DFT results

AlTh2H4 (I4/mcm), neutral Al vacancy defect (VAl), 42-atom cell / r2SCAN meta-GGA / mean outward shift of the defect site's first shell of neighbours: -0.021 Å / largest shift of a host atom: 0.139 Å
(101)-oriented In2Au4Rb surface (I4/mcm), 9.1 Å film / r2SCAN+SOC / density of states within about 0.2 eV of the Fermi level: 0.356 states/eV per atom
ZrBrCl (P4/nmm) / PET-MAD-S 1.6 (machine-learned potential) / formation energy: -1.06 eV/atom
(110)-oriented zinc-blende CdTe surface, 13.8 Å film / PBE+D3 / electron affinity: 3.95 eV; vs measured: CdTe (cubic, F-43m): electron affinity = 4.28 eV